DFT results

## BaFCl (P4/nmm), -0.5% biaxial strain in the (100) plane
DFT (PBEsol) results
effective mass of electrons: 0.54 m_e

## Hf2SnSiO8 (Imm2, no. 44)
DFT (PBEsol) results
effective mass of electrons: 0.38 m_e

## ZrSiO4 (P2, no. 3)
AM05 results
effective mass of electrons: 1.80 m_e

## Y2Mg3As4 (P-43m, no. 215), -0.75% (001) biaxial strain
mBJ results
effective mass of electrons: 0.50 m_e

## NbPbCaKO6 (F-43m, no. 216)
revPBE results
effective mass of electrons: 0.28 m_e

## PtSnS4 (P-3m1, no. 164), +0.75% (0001) biaxial strain
rVV10 results
effective mass of electrons: 0.39 m_e

## TiZrSr2O6 (I4/m, no. 87), +3% (110) biaxial strain
DFT (PBE) results
remark: doubtful: the result may have an error that comes from the set-up or the analysis
effective mass of electrons: 0.84 m_e

## LuYMg8Rb2Sb8 (C2/m, no. 12), +2% (001) biaxial strain
DFT (PBEsol) results
remark: doubtful
effective mass of electrons: 0.27 m_e